Computed values

When a nearest-neighbor S_N–Ti_Al pair in AlN (charge +1, spin 1/2, about Cs symmetry, nucleus: Al with 4 N at 1.86 to 1.91 Å, 3.26 Å from the atom with the most spin, mean of 2 alike) is calculated with HSE06 (remark: the isotropic part lacks core polarization), the principal ²⁷Al hyperfine value (smallest in size) is 3.70 MHz, the principal ²⁷Al hyperfine value (middle in size) is 4.36 MHz and the principal ²⁷Al hyperfine value (largest in size) is 6.30 MHz.

We ran HSE06 on Ga on Al's site next to Zr on Al's site in alpha-Al2O3 (space group R-3c) (charge 0, spin 1/2, about C1 symmetry, nucleus: Al with 6 O at 1.84 to 2.01 Å, 3.5 Å from the atom with the most spin) (remark: this charge is never the stable one; the isotropic part lacks core polarization) and found that its principal ²⁷Al hyperfine value (smallest in size) is 22.6 MHz, its principal ²⁷Al hyperfine value (middle in size) is 22.9 MHz and its principal ²⁷Al hyperfine value (largest in size) is 26.9 MHz.

We ran HSE06 on a nearest-neighbor Al_Si–C_Si pair in 4H-SiC (4H polytype, charge 0, spin 1/2, on the quasi-cubic site of Si and the quasi-cubic site of Si, about C1 symmetry, nucleus: Al with 4 C at 1.95 to 2.16 Å, part of the defect, 2.16 Å from the atom with the most spin) (remark: the isotropic part lacks core polarization) and found that its principal ²⁷Al hyperfine value (smallest in size) is -22.6 MHz, its principal ²⁷Al hyperfine value (middle in size) is -58.3 MHz and its principal ²⁷Al hyperfine value (largest in size) is -59.3 MHz.